rev-vdW-DF2 predicts that the reaction Ru(dmpd)2* → Ru(CH3C(CH)CHC(CH2)CH3)(dmpd)* + H* on Ru(0001) precovered with 10.1 H per nm² (1.59 nm² cell, dmpd: 2,4-dimethylpentadienyl) (remark: this method missed its lab check on clean surfaces' barriers; the barrier may be too high, as the path starts above the reactants' lowest state; the search may have missed a lower arrangement of the layer; only an estimate, as no saddle converged) has a forward barrier Ea,fwd, referenced to the adsorbed reactant of 0.47 eV.

RPBE//rev-vdW-DF2 gives the bond scission of adsorbed CH3C(CH)CH2 that gives CH3C(CH)CH* and H* on molybdenum (321) a forward barrier Ea,fwd, referenced to the adsorbed reactant of 0.80 eV.